{"compound": "SnSb3As", "space_group": "Cc, no. 9", "method": "r2SCAN+rVV10", "E(VB) − E(VB−1) [eV]": 0.13}
{"compound": "NdZnSbO", "space_group": "P4/nmm, no. 129", "method": "r²SCAN", "E(VB) − E(VB−1) [eV]": 0.00}
{"compound": "BaZnOSe", "space_group": "Cmcm, no. 63", "method": "r²SCAN", "E(VB) − E(VB−1) [eV]": 0.30}
{"compound": "Bi12RuO20 (bismuth ruthenium oxide)", "space_group": "I23, no. 197", "method": "r²SCAN", "E(VB) − E(VB−1) [eV]": 0.00}
{"compound": "Li5BiSi2O8", "space_group": "C2, no. 5", "method": "r²SCAN", "E(VB) − E(VB−1) [eV]": 0.54}
{"compound": "Hf2ON2", "space_group": "P1", "method": "r²SCAN", "E(VB) − E(VB−1) [eV]": 0.03}
{"compound": "Cs3LaBi2Se6", "space_group": "C2/m", "method": "r2SCAN+rVV10", "E(VB) − E(VB−1) [eV]": 0.05}
{"compound": "C12H17FN2O3", "space_group": "P-1", "method": "r2SCAN+rVV10", "E(VB) − E(VB−1) [eV]": 0.18}